DFT results

| Compound | Theory | Shortest nearest-neighbor distance across the interface [angstrom] | Interfacial dipole [eV] |
|---|---|---|---|
| Pmn21 WTe2(001) on F-43m BeSe(111)A, fit 2 | r²SCAN+rVV10 | 2.63 | -0.558 |
| cubic Nb(110)/orthorhombic InPO4(112) stack | r²SCAN+rVV10 | 2.18 | -0.393 |